First-principles data

crystal  case  theory  remark  ¹⁹⁷Au isotropic hyperfine coupling constant [MHz]  ¹⁹⁷Au anisotropic hyperfine coupling b (A∥ = a + 2b) [MHz]
diamond cubic Si  Au_{Si}-Al_{Si} complex, charge 0, spin 1, about C3v symmetry, nucleus: Au with 3 Si at 2.42 Å and 1 Al at 2.56 Å, part of the defect and with the most spin  DD-PBE0 on HSE06 geometries  transition-metal guests' couplings missed their lab check; the ground state is unsure; the orbital term is left out, and may be large  -32.3  -9.22